Computed values

Compound & Space group & Case & Method & Remark & Result \\
\hline
HfZr3S2Se6 & Pm, no. 6 & - & PBE+D3(BJ) & doubtful: the gap is so narrow that the bands may be inverted & harmonic mean of the directional hole effective masses 0.303 m0 \\
SnZnO2 & P4mm, no. 99 & - & PBE+D3 & doubtful & electron band mass 0.32 m0 \\
Mn2Fe2PtNi5 & P4mm & +1% uniaxial strain along [001], other dimensions held & GGA-PBE & - & density of states N(E) averaged over approximately E_F ± 0.2 eV 1.007 states/eV per atom; DOS spin polarization near E_F -43.00 %; largest local magnetic moment (spin contribution) 3.370 μB; elastic strain energy 0.922 meV/atom; axial stress under uniaxial loading (tensile positive) 2.212 GPa \\
InGa2AlP4 & Cm, no. 8 & - & r²SCAN & - & enthalpy of formation -0.51 eV/atom \\